Simulation summary

Sr₂ScAlO₆ (Fm-3m, #225) was studied in r2SCAN, where its energy of formation equals -2.9 eV/atom.

ScHgZnAl (F-43m, #216) (using the ScAgZnAl cell parameters) was studied in r2SCAN (remark: without LO-TO splitting), where its top optical phonon equals 231 cm-1.

GaAlN2 (P-4m2) (at 10 GPa) was studied in r2SCAN, where its calculated band gap equals 3.6 eV.

Within PBEsol, BaSrWMoO8 (I-4) is found to have a volume of 15 Å³/atom.